DFT results

H_i near the Al2O3/GaN(0001) interface, 2.0 Å into the amorphous Al2O3 from interface 2, the N face, (000-1), of GaN against Al2O3, bonded to 1 O at charge +1, bonded to 2 Al at charge -1, Fermi level at the VBM of GaN, against H2 molecules by HSE06 (remark: one site in one model; its depth differs with its charge; not checked against measurements) -> defect formation energy E_f for q = -1 3.58 eV
NH2 adsorbed on Mo(110) with a precoverage of 1.7 C6H6 nm⁻², 1.75 nm² cell by r2SCAN+rVV10//rev-vdW-DF2 (remark: the same calculation in rev-vdW-DF2 missed its lab check on clean surfaces) -> formation energy referenced to gas-phase NH3 and H2 -1.22 eV
V_O defect in the interface region of a-HfO2 on a-InGaZn4O7, 0.2 Å into the amorphous HfO2 from interface 1, at a site bonded to 2 Hf + 1 Zn, Fermi level at the VBM of amorphous InGaZn4O7, against O2 molecules by HISS (remark: one site in one model; not checked against measurements) -> defect formation energy E_f for q = 0 6.20 eV
SiClF2 adsorbed on the silicon-terminated (021) face of the C49 polymorph of TiSi2 (a axis shortest, b axis longest) by optB88-vdW//rev-vdW-DF2 (remark: the same calculation in rev-vdW-DF2 missed its lab check) -> ΔEf [HF(g)/SiH4(g)/HCl(g)/H2(g) reference] -4.20 eV
one N atom replacing one O atom in amorphous Ga-Zn oxide (Ga:Zn atomic ratio 1:1), at an O site originally bonded to Ga at 1.83 Å, Zn at 1.97 Å, Zn at 2.07 Å, Zn at 2.31 Å, Fermi level at the conduction band minimum, against ½N2 and ½O2 by DD-PBE0 (remark: a learned potential made the glass; not checked against measurements, and a related check on crystals missed; a single hole may be bound too weakly; one site in one model) -> E^f (q = 0) 4.78 eV
an N vacancy near the interface of amorphous Al2O3 on amorphous Si3N4, 0.2 Å into the amorphous Si3N4 from interface 2, at a site bonded to 2 Al + 2 Si, Fermi level at the VBM of amorphous Si3N4, against N2 molecules by r2SCAN (remark: one site in one model; the defect moves or rebonds away from this site; includes a wider rearrangement of the stack; not checked against measurements) -> defect formation energy E_f for q = +2 2.73 eV
Al(N(CH3)2) adsorbed on Al/Ir-terminated IrAl(110) by optB88-vdW//rev-vdW-DF2 (remark: the same calculation in rev-vdW-DF2 missed its lab check) -> formation energy referenced to solid Al and gas-phase CH4, NH3 and H2 -0.50 eV
Co(tmeda) adsorbed on Co/Si-terminated CoSi2(110), tmeda: tetramethylethylenediamine by rev-vdW-DF2 (remark: this method missed its lab check) -> formation energy referenced to solid Co and gas-phase CH4, NH3 and H2 3.63 eV
Rh(111) with adsorbed CH3CH(CH3)O by r2SCAN+rVV10//rev-vdW-DF2 (remark: the same calculation in rev-vdW-DF2 missed its lab check; the slab's lower magnetic state isn't used) -> E_form (ref. CH4(g), H2O(g), H2(g)) 1.56 eV
CC(C)NH2 adsorbed on Co(0001) by RPBE//rev-vdW-DF2 (remark: the same calculation in rev-vdW-DF2 missed its lab check) -> E_form (ref. CH4(g), NH3(g), H2(g)) 5.70 eV
Ru(10-15) with adsorbed CH3C(CH2)C(CH3)CHO by RPBE//rev-vdW-DF2 (remark: the same calculation in rev-vdW-DF2 missed its lab check) -> E_form (ref. CH4(g), H2O(g), H2(g)) 5.42 eV
an O vacancy near the interface of amorphous SiO2 on amorphous InGaZnO4, 1.2 Å into the amorphous InGaZnO4 from interface 2, at a site bonded to 3 In, Fermi level at the VBM of amorphous InGaZnO4, against O2 molecules by HISS (remark: one site in one model; not checked against measurements) -> defect formation energy E_f for q = +1 1.24 eV, defect formation energy E_f for q = 0 3.54 eV
one absorbed water molecule (undissociated or split into a hydroxyl pair) in an amorphous oxide with cation ratio In:Ga:Zn = 3:1:1, at a site beside a void where it rests at charge 0 as two hydroxyls, with O bonded to Ga at 1.89 Å, In at 2.23 Å, and O bonded to Ga at 1.97 Å, In at 2.23 Å, Fermi level at the conduction band minimum, against water vapour by DD-PBE0 (remark: a learned potential made the glass; not checked against measurements, and a related check on crystals missed; without dispersion; one site in one model) -> E^f (q = 0) -0.75 eV
V_O defect in the interface region of a-HfO2 on a-SiO2, 0.3 Å into the amorphous HfO2 from interface 1, at a site bonded to 1 Hf + 1 Si, Fermi level at the VBM of amorphous HfO2, against O2 molecules by HISS (remark: one site in one model; not checked against measurements) -> defect formation energy E_f for q = +1 2.89 eV, defect formation energy E_f for q = 0 5.81 eV
one Cl atom replacing one O atom in amorphous In-Ga oxide (In:Ga atomic ratio 3:1), at an O site originally bonded to Ga at 1.89 Å, Ga at 1.98 Å, In at 2.15 Å, In at 2.45 Å, Fermi level at the conduction band minimum, against ½Cl2 and ½O2 by DD-PBE0 (remark: a learned potential made the glass; not checked against measurements; one site in one model; the ion has left its site, so it's more like an interstitial near a neutral vacancy; includes a lasting rearrangement of the glass) -> E^f (q = -1) 4.98 eV
CH3C(C)NC on the mixed aluminum/cobalt-terminated CoAl (110) surface by rev-vdW-DF2 (remark: this method missed its lab check; the program warned about an electronic state) -> E_form (ref. CH4(g), NH3(g), H2(g)) 4.57 eV
Si-site C near the boundary between SiO2 and polar-face 4H-SiC, 3.2 Å into the 4H-SiC from interface 1, the Si face, (0001), of 4H-SiC against SiO2, at a site bonded to 4 C, Fermi level at the VBM of 4H-SiC, against graphite and Si by HSE06 (remark: one site in one model; not checked against measurements) -> defect formation energy E_f for q = +1 4.49 eV, defect formation energy E_f for q = 0 4.15 eV, defect formation energy E_f for q = -1 7.55 eV
fluorine substituting for oxygen in amorphous InGaZnO4 generated with a cooling rate of 270 K/ps, mean over sites, Fermi level at the conduction band minimum, against ½F2 and ½O2 by DD-PBE0 (remark: a learned potential made the glass; not checked against measurements; some of its traps are shallow in r2SCAN, and may ionise in a larger cell) -> E^f (q = -1) 0.07 eV
BC surface species on a NiSi2(111) slab with silicon termination by RPBE//rev-vdW-DF2 (remark: the same calculation in rev-vdW-DF2 missed its lab check) -> E_form (ref. BH3(g), CH4(g), H2(g)) 2.55 eV
substitutional fluorine impurity (F_O) in amorphous In-Ga-Zn-O of composition In:Ga:Zn = 1:1:4, at an O site originally bonded to Zn at 1.99 Å, Zn at 2.03 Å, Zn at 2.04 Å, Zn at 2.09 Å, Fermi level at the conduction band minimum, against ½F2 and ½O2 by r2SCAN (remark: a learned potential made the glass; not checked against measurements; one site in one model) -> E^f (q = +1) -1.06 eV
vacant O site near the interface of orthorhombic-phase Hf0.5Zr0.5O2(100) on amorphous SiO2, 3.0 Å into the orthorhombic Hf0.5Zr0.5O2 from interface 2, at a site bonded to 2 Hf + 1 Zr, Fermi level at the VBM of orthorhombic Hf0.5Zr0.5O2, against O2 molecules by r2SCAN (remark: one site in one model; not checked against measurements) -> defect formation energy E_f for q = +2 -0.83 eV, defect formation energy E_f for q = +1 2.59 eV
Al(CH3CH(CH2)CH3)3Br surface species on the Al-terminated (110) facet of Al3Ta by rev-vdW-DF2 (remark: this method missed its lab check) -> formation energy referenced to solid Al and gas-phase HBr, CH4 and H2 4.87 eV
interstitial fluorine in amorphous indium zinc oxide (In:Zn = 1:3), at a site where it rests at charge -1 as a fluoride ion, with F bonded to Zn at 2.02 Å, In at 2.19 Å, Fermi level at the conduction band minimum, against ½F2 by HSE06 (remark: a learned potential made the glass; not checked against measurements; one site in one model) -> E^f (q = -1) -2.82 eV
H_i near the SiO2/Si0.75Ge0.25(001) interface, Si0.75Ge0.25 coherently strained to Si, 2.0 Å into the amorphous SiO2 from interface 2, bonded to 1 O at charge +1, bonded to 1 H at charge -1, Fermi level at the VBM of Si0.75Ge0.25, against H2 molecules by HSE06 (remark: one site in one model; not checked against measurements) -> defect formation energy E_f for q = +1 0.76 eV
intact O2 molecule in the interstitial space of amorphous In–Ga–Zn oxide (In/Ga/Zn = 2/1/1), at a site beside a void where it rests at charge 0 as a triplet O2 molecule, with O bonded to no metal, and O bonded to Zn at 2.49 Å, Fermi level at the conduction band minimum, against O2 gas by HSE06 (relaxed in HSE06) (remark: a learned potential made the glass; not checked against measurements, and a related check on crystals missed; without dispersion; one site in one model) -> E^f (q = 0) 1.28 eV, E^f (q = -1) 0.62 eV, E^f (q = -2) 0.35 eV
surface-bound SiFI2 on silicon-terminated tetragonal MoSi2(112) by r2SCAN+rVV10//rev-vdW-DF2 (remark: the same calculation in rev-vdW-DF2 missed its lab check) -> ΔEf [HF(g)/SiH4(g)/HI(g)/H2(g) reference] -4.10 eV
Cl on O's site in amorphous In-Ga-Zn oxide (In:Ga:Zn = 1:1:2), at an O site originally bonded to Zn at 1.97 Å, Zn at 2.07 Å, In at 2.13 Å, In at 2.29 Å, Fermi level at the conduction band minimum, against ½Cl2 and ½O2 by DD-PBE0 (remark: a learned potential made the glass; not checked against measurements; one site in one model) -> E^f (q = +1) 2.10 eV
H interstitial close to the Si(111)/SiO2 interface, 2.5 Å into the Si from interface 2, bonded to 2 Si at charge +1, bonded to 1 Si at charge -1, Fermi level at the VBM of Si, against H2 molecules by HSE06 (remark: one site in one model; not checked against measurements) -> defect formation energy E_f for q = +1 0.88 eV, defect formation energy E_f for q = 0 1.81 eV, defect formation energy E_f for q = -1 2.43 eV
Sc(Me-amd)Cp adsorbed on Al/Sc-terminated Al3Sc(111), Me-amd: N,N'-dimethylacetamidinate by optB88-vdW//rev-vdW-DF2 (remark: the same calculation in rev-vdW-DF2 missed its lab check) -> formation energy referenced to solid Sc and gas-phase CH4, NH3 and H2 5.42 eV
Ti(N(CH3)2)2CpN adsorbed on N/Ti-terminated TiN(100) by optB88-vdW//rev-vdW-DF2 (remark: the same calculation in rev-vdW-DF2 missed its lab check) -> formation energy referenced to solid Ti and gas-phase CH4, NH3 and H2 5.41 eV
CH3C(CH)CH2 adsorbed on Al-terminated RuAl(100) by optB88-vdW//rev-vdW-DF2 (remark: the same calculation in rev-vdW-DF2 missed its lab check) -> formation energy referenced to gas-phase CH4 and H2 3.21 eV
F on O's site in amorphous In-Zn oxide (In:Zn = 5:1), at an O site originally bonded to In at 2.04 Å, In at 2.11 Å, In at 2.15 Å, Fermi level at the conduction band minimum, against ½F2 and ½O2 by HSE06 (remark: a learned potential made the glass; not checked against measurements; one site in one model; in a larger cell the conduction band may take its electrons; includes a lasting rearrangement of the glass) -> E^f (q = -1) 1.74 eV